First-principles data

At the HSE06 level, CH5N7O3 [C2/c] shows a theoretical lowest direct bandgap of 5.24 eV and a theoretical E_gap with SO coupling of 5.13 eV.
According to r2SCAN+rVV10, Ba2ScZrSe6 [Fm-3m] has an unscreened Drude ħω_p of 2.29 eV, a lowest plasmon energy ħω_pl of 0.87 eV, a transparency window width above the plasmon energy of 0.51 eV, a solar-weighted absorptance of an optically thick sample of 70 %, a daylight transmission at 10 nm thickness of 53 % and an average interband contribution to Im(ε) in the 800–2500 nm range of 1.1.